Computed values

MgY6La2 (Pnnm) by r²SCAN => formation energy 0.06 eV per atom